Calculated properties

PdV4Se8 (F-43m) by r2SCAN (remark: elastically unstable) -> C<sub>11</sub> 51.3 GPa, C<sub>12</sub> 69.5 GPa, C<sub>44</sub> 17.0 GPa